{"compound": "hexagonal gallium monosulfide (GaS)", "space_group": "P63/mmc, hexagonal", "system": "starting from the wurtzite structure", "method": "optB88-vdW", "cell volume per atom [Å3/atom]": 23.0}
{"compound": "orthorhombic Mo3WS8", "space_group": "Imm2, orthorhombic", "system": "+1% isotropic strain within the (010) plane", "method": "PET-OMat-S+D3(BJ) (machine-learned potential)", "cell volume per atom [Å3/atom]": 17.8}
{"compound": "hexagonal AuAgNi2In2", "space_group": "P-6m2, hexagonal", "method": "PBE", "cell volume per atom [Å3/atom]": 17.1}
{"compound": "trigonal Zn3CTe", "space_group": "P3m1, trigonal", "method": "PBEsol", "cell volume per atom [Å3/atom]": 16.2}
{"compound": "monoclinic WTiRu2O8", "space_group": "P2/m, monoclinic", "system": "+1.5% [001] uniaxial strain", "method": "PBEsol", "cell volume per atom [Å3/atom]": 10.6}
{"compound": "Ga3AlSb4", "space_group": "Pm", "method": "PET-OMAD-S (machine-learned potential)", "cell volume per atom [Å3/atom]": 28.7}
{"compound": "NbVS5", "space_group": "Pmn21", "method": "PBE", "cell volume per atom [Å3/atom]": 30.8}
{"compound": "tetragonal CsGeClI2", "space_group": "P4/mmm, tetragonal", "method": "rev-vdW-DF2", "cell volume per atom [Å3/atom]": 38.6}
{"compound": "tetragonal SrPbHf2O6", "space_group": "P4/mmm, tetragonal", "method": "SevenNet-l3i5 (machine-learned potential)", "cell volume per atom [Å3/atom]": 14.3}
{"compound": "monoclinic In3GaAs2Sb2", "space_group": "Cm, monoclinic", "system": "+2.4% isotropic strain within the (010) plane", "method": "PET-OMat-S (machine-learned potential)", "cell volume per atom [Å3/atom]": 32.4}
{"compound": "monoclinic Hf3GeO8", "space_group": "C2/m, monoclinic", "method": "PBE", "cell volume per atom [Å3/atom]": 11.9}
{"compound": "rhombohedral CdMnTe2", "space_group": "R3m, rhombohedral", "method": "PBE", "remark": "not the ground state", "cell volume per atom [Å3/atom]": 33.8}
{"compound": "rhombohedral TaNbC2", "space_group": "R-3m, rhombohedral", "system": "+2.4% isotropic strain within the (0001) plane", "method": "MACE-MPA-0 (machine-learned potential)", "cell volume per atom [Å3/atom]": 11.6}
{"compound": "luzonite-type In3GaAs4", "space_group": "P-43m, cubic", "system": "-3% [110] uniaxial strain", "method": "LDA", "cell volume per atom [Å3/atom]": 25.7}
{"compound": "tetragonal In3GaP2As2", "space_group": "P-4m2, tetragonal", "method": "PET-OMAD-S (machine-learned potential)", "cell volume per atom [Å3/atom]": 25.4}
{"compound": "A15 V3Al", "method": "PET-OMat-S (machine-learned potential)", "cell volume per atom [Å3/atom]": 13.9}